DFT results

r²SCAN+rVV10 gives ScTe4 (space group P4/mcc) a total magnetic moment per atom of 0.0 μ_B/atom.
DFT-r2SCAN predicts that AgSn3P4 (space group Pm-3m) has a total magnetic moment per atom of 0.0 μ_B/atom.
DFT-r2SCAN gives KNaAu (space group No. 69) a total magnetic moment per atom of 0.0 μ_B/atom.
r²SCAN+rVV10 gives CsPt2Bi2 (space group No. 139) a total magnetic moment per atom of 0.0 μ_B/atom.
r²SCAN+rVV10 predicts that BaTaN2 (space group No. 129) has a total magnetic moment per atom of 0.0 μ_B/atom.
r²SCAN+rVV10 gives Sr2AgO3 (space group No. 71) a total magnetic moment per atom of 0.0 μ_B/atom.
DFT-r2SCAN predicts that Ca2ScP2F (space group No. 164) has a total magnetic moment per atom of 0.0 μ_B/atom.
DFT-r2SCAN gives Sn3O2F2 (space group No. 114) a total magnetic moment per atom of 0.0 μ_B/atom.
DFT-r2SCAN gives MgHgIn (space group Pmma) a total magnetic moment per atom of 0.0 μ_B/atom.
DFT-r2SCAN gives Sc2ReC2N (space group No. 194) a total magnetic moment per atom of 0.0 μ_B/atom.
DFT-r2SCAN gives ScVPt6 (space group No. 225) a total magnetic moment per atom of 0.1 μ_B/atom.
rev-vdW-DF2 gives Sb4Te3 (space group No. 160) a total magnetic moment per atom of 0.0 μ_B/atom.
r²SCAN+U predicts that fluorite-type magnesium fluoride (space group No. 225) has a total magnetic moment per atom of 0.0 μ_B/atom.
DFT-r2SCAN predicts that MoReO6 (space group No. 225) has a total magnetic moment per atom of 0.0 μ_B/atom.
DFT-r2SCAN predicts that LuHgIn2 (space group P4/mmm) has a total magnetic moment per atom of 0.0 μ_B/atom.
r²SCAN+rVV10 gives Cs4TiGeO6 (space group No. 36) a total magnetic moment per atom of 0.0 μ_B/atom.
r²SCAN+rVV10 predicts that Ca3SnF4 (space group No. 123) has a total magnetic moment per atom of 0.0 μ_B/atom.
DFT-r2SCAN gives HoPd5Ge3 (space group No. 38) (remark: 4f moments left out) a total magnetic moment per atom of 0.0 μ_B/atom.
DFT-r2SCAN predicts that Rb2ScNpO6 (space group No. 225) has a total magnetic moment per atom of 0.0 μ_B/atom.
DFT-r2SCAN predicts that Cs2BiReO6 (space group No. 8) has a total magnetic moment per atom of 0.0 μ_B/atom.
DFT-r2SCAN gives TaOsGe (space group No. 216) a total magnetic moment per atom of 0.0 μ_B/atom.
DFT-r2SCAN gives L12 YPd3 a total magnetic moment per atom of 0.0 μ_B/atom.
r²SCAN+rVV10 gives Cs2CrSnBr6 (space group No. 123) a total magnetic moment per atom of 0.4 μ_B/atom.
DFT-PBEsol gives Ca3Sc5Al4 (space group No. 123) a total magnetic moment per atom of 0.0 μ_B/atom.
DFT-r2SCAN predicts that ZrAgSn (space group No. 186) has a total magnetic moment per atom of 0.0 μ_B/atom.
r²SCAN+rVV10 gives Zr2SnSb3 (space group No. 26) a total magnetic moment per atom of 0.0 μ_B/atom.
rev-vdW-DF2 predicts that CNOF5 (space group No. 1) has a total magnetic moment per atom of 0.0 μ_B/atom.
HSE06+D3 predicts that dicalcium silicide (Ca2Si) (space group No. 164) has a total magnetic moment per atom of 0.0 μ_B/atom.
DFT-r2SCAN gives Fe2IrGe (space group No. 216) a total magnetic moment per atom of 1.4 μ_B/atom.
DFT-r2SCAN gives LiOsAl2 (space group No. 225) a total magnetic moment per atom of 0.0 μ_B/atom.
r²SCAN+rVV10 gives Li2ZnGa (space group No. 216) a total magnetic moment per atom of 0.0 μ_B/atom.
r²SCAN+rVV10 gives CaAu (space group No. 63) a total magnetic moment per atom of 0.0 μ_B/atom.